Ni16CuSn3GePTeSe [I4mm]; r2SCAN meta-GGA; density: 8.91 g/cm³; energy above competing phases: 24 meV/atom; cohesive energy: 4.39 eV/atom; states at Fermi level: 0.41 per eV per atom
TiWCo6 [#225]; r2SCAN meta-GGA; density: 10.70 g/cm³; energy above competing phases: 93 meV/atom; cohesive energy: 5.14 eV/atom; states at Fermi level: 0.68 per eV per atom
Y2ScSiC [#63]; r2SCAN meta-GGA; density: 4.25 g/cm³; energy above competing phases: 101 meV/atom; cohesive energy: 5.56 eV/atom; states at Fermi level: 0.35 per eV per atom
Na2PbS2 [#164]; r2SCAN meta-GGA; density: 4.33 g/cm³; cohesive energy: 3.18 eV/atom